Simulation summary

| Crystal | Space group | Method | Electronic DOS at the Fermi energy [per eV per atom] |
|---|---|---|---|
| ZnAl | P4/nmm | r²SCAN | 0.27 |
| BiMnIn2Se6 | C2/c | r²SCAN+rVV10 | 0.13 |